* cassiterite (tin dioxide), gold-on-tin substitution (Au_Sn), net spin 1 μB at charge 0 and 2 μB at charge -1: r²SCAN (remark: the spin is unsure; one charge would lose its carrier to a band; such barriers missed their lab check, and real ones can be far lower) classical barrier for electron capture at charge state 0 (configuration-coordinate diagram) 0.26 eV
* w-aluminum nitride, phosphorus-on-aluminum substitution (P_Al), net spin 1 μB at charge +1 and 0 μB at charge 0, in a metastable form at charge 0: HISS (remark: one charge is never the lowest (negative U); one vibration describes it poorly; from an extrapolated curve; such barriers missed their lab check, and real ones can be far lower) ΔEb for hole capture, q = 0 (classical, from potential energy curves along the configuration coordinate) 1.34 eV
* 3C-silicon carbide (F-43m, #216), platinum-on-silicon substitution (Pt_Si), net spin 2 μB at charge 0 and 3 μB at charge -1: r²SCAN (remark: the spin is unsure; the carrier changes its orbital on the way; from an extrapolated curve; such barriers missed their lab check, and real ones can be far lower) ΔEb for hole capture, q = -1 (classical, from potential energy curves along the configuration coordinate) 1.38 eV
* monoclinic hafnium oxide, defect pair of an indium-on-hafnium substitution and the hydrogen interstitial (In_Hf–H_i), net spin 1 μB at charge -1 and 0 μB at charge -2, in a metastable form at charge -1: r²SCAN (remark: one charge is never the lowest (negative U); the pair isn't bound at some charges; the host also self-traps holes; from an extrapolated curve; such barriers missed their lab check, and real ones can be far lower) ΔEb for hole capture, q = -2 (classical, from potential energy curves along the configuration coordinate) 0.13 eV
* zinc-blende aluminum arsenide (F-43m, #216), chromium-on-aluminum substitution (Cr_Al), net spin 2 μB at charge +1 and 3 μB at charge 0: HSE06 (remark: may be a broken-symmetry spin state; from an extrapolated curve; such barriers missed their lab check, and real ones can be far lower) ΔEb for hole capture, q = 0 (classical, from potential energy curves along the configuration coordinate) 0.04 eV
* hexagonal lanthanum oxide, carbon-on-oxygen substitution (C_O), net spin 1 μB at charge +3 and 2 μB at charge +2, in a metastable form at charge +3: r²SCAN (remark: one charge is never the lowest (negative U); such barriers missed their lab check, and real ones can be far lower) classical barrier for electron capture at charge state +3 (configuration-coordinate diagram) 0.94 eV, ΔEb for e⁻ capture (Marcus), initial charge state +3 0.83 eV
* α-alumina, defect pair of a zinc-on-aluminum substitution and the hydrogen interstitial (Zn_Al–H_i), net spin 1 μB at charge -1 and 0 μB at charge -2: r²SCAN (remark: one charge is never the lowest (negative U); the pair isn't bound at some charges; such barriers missed their lab check, and real ones can be far lower) classical barrier for electron capture at charge state -1 (configuration-coordinate diagram) 0.06 eV, ΔEb for e⁻ capture (Marcus), initial charge state -1 0.06 eV, ΔEb for hole capture, q = -2 (classical, from potential energy curves along the configuration coordinate) 1.60 eV, Marcus barrier for valence-band hole capture by the -2 charge state 0.87 eV
* cubic indium oxide, defect pair of a nitrogen-on-oxygen substitution and the indium vacancy (N_O–V_In), on the In site with 6 O neighbours at a mean 2.19 Å, net spin 0 μB at charge +2 and 1 μB at charge +1: HSE06 (remark: it has rearranged away from the named sites; one charge is never the lowest (negative U); the host also self-traps holes; such barriers missed their lab check, and real ones can be far lower) ΔEb for hole capture, q = +1 (classical, from potential energy curves along the configuration coordinate) 0.16 eV
* zinc-blende GaSb (F-43m), Ti on Ga's site, net spin 1 μB at charge 0 and 2 μB at charge -1: HSE06 (remark: such barriers missed their lab check, and real ones can be far lower) classical barrier for electron capture at charge state 0 (configuration-coordinate diagram) 0.22 eV, ΔEb for e⁻ capture (Marcus), initial charge state 0 0.21 eV, Marcus barrier for valence-band hole capture by the -1 charge state 0.85 eV
* cubic Y2O3 (Ia-3), vanadium (V, which isn't a vacancy) on Y's site, on the Y site with 6 O neighbours at a mean 2.28 Å, net spin 1 μB at charge +1 and 2 μB at charge 0: HSE06 (remark: a real capture probably passes through an excited state; such barriers missed their lab check, and real ones can be far lower) classical barrier for electron capture at charge state +1 (configuration-coordinate diagram) 0.70 eV, ΔEb for e⁻ capture (Marcus), initial charge state +1 0.73 eV
* HZO (Pc, #7), iron-on-hafnium substitution (Fe_Hf), net spin 5 μB at charge -1 and 4 μB at charge -2: r²SCAN (remark: the host also self-traps holes; such barriers missed their lab check, and real ones can be far lower) ΔEb for hole capture, q = -2 (classical, from potential energy curves along the configuration coordinate) 1.48 eV, Marcus barrier for valence-band hole capture by the -2 charge state 1.35 eV
* alpha-quartz GeO2 (P3121), Mg on Ge's site, net spin 4 μB at charge +2 and 3 μB at charge +1, in a metastable form at charge +1: HSE06 (remark: it has rearranged away from the named sites; the same atoms are lower as another defect; the spin is unsure; a real capture probably passes through an excited state; such barriers missed their lab check, and real ones can be far lower) ΔEb for hole capture, q = +1 (classical, from potential energy curves along the configuration coordinate) 0.01 eV, Marcus barrier for valence-band hole capture by the +1 charge state 0.01 eV
* zinc-blende SiGe (F-43m, #216), defect pair of a phosphorus-on-germanium substitution and the silicon vacancy (P_Ge–V_Si), an ordered alloy, net spin 0 μB at charge +1 and 1 μB at charge 0: HISS (remark: the carrier changes its orbital on the way; from an extrapolated curve; such barriers missed their lab check, and real ones can be far lower) ΔEb for hole capture, q = 0 (classical, from potential energy curves along the configuration coordinate) 0.01 eV
* monoclinic zirconia (P21/c, #14), arsenic-on-oxygen substitution (As_O), on the O site with 4 Zr neighbours at a mean 2.21 Å, net spin 1 μB at charge +4 and 0 μB at charge +3: DD-r2SCAN (remark: it has rearranged away from the named sites; one charge is never the lowest (negative U); the host also self-traps holes; such barriers missed their lab check, and real ones can be far lower) ΔEb for hole capture, q = +3 (classical, from potential energy curves along the configuration coordinate) 0.41 eV, Marcus barrier for valence-band hole capture by the +3 charge state 0.36 eV
* zinc-blende GaP (F-43m), P on Ga's site, net spin 0 μB at charge 0 and 1 μB at charge -1: HISS (remark: such barriers missed their lab check, and real ones can be far lower) classical barrier for electron capture at charge state 0 (configuration-coordinate diagram) 0.00 eV, ΔEb for e⁻ capture (Marcus), initial charge state 0 0.00 eV
* diamond cubic Si (Fd-3m), Bi on Si's site next to S on Si's site, net spin 0 μB at charge +1 and 1 μB at charge 0: r²SCAN (remark: it has rearranged away from the named sites; depends on the cell's size; from an extrapolated curve; such barriers missed their lab check, and real ones can be far lower) classical barrier for electron capture at charge state +1 (configuration-coordinate diagram) 0.03 eV